Simulation summary

Task: estimate the r2SCAN+rVV10 result for the reaction Si-F + H2 → Si-H + HF of one molecule with one Si-F bond in FSG (SiOF) with 7 at.% F (modeled as Si$_{36}$F$_8$O$_{68}$) (at one 1.59 Å bond picked for a low transition state, with the attacked Si bonded to F at 1.59, O at 1.61, O at 1.61 and O at 1.61 Å, and the leaving F to 1 Si, with the molecule beside it, before it reacts) (remark: the glass is a bond-switching model).
Answer: distance between the attacked Si and the leaving F 1.59 Å, distance of the molecule's attacking hydrogen atom from the attacked silicon atom 4.75 Å, attacking hydrogen–transferred hydrogen separation 0.75 Å and F···H distance (leaving atom to transferred atom) 3.54 Å